Crystal  System  Functional  Remark  Activation energy from the adsorbed state [eV]  ΔETS (vs. separated reactants) [eV]  Reverse barrier height measured from the adsorbed product state [eV]  Effective activation barrier E_eff (maximum height of any state above any preceding state, desorption included) [eV]
(101) surface of α-cristobalite SiO2 with 4.9 Q³ silanols per nm²  reaction O-SnCl3* + H2O → O-SnCl2(OH)* + HCl (co-reactant's ligand exchange; following O-H* + SnCl4 → O-SnCl3* + HCl; the grafted Sn is bonded to one O of the surface), in-plane supercell area of 1.63 nm²  HSE06-D3(BJ)//r2SCAN+rVV10  r2SCAN+rVV10 missed its lab check on barriers  1.01  -0.03  0.11  1.40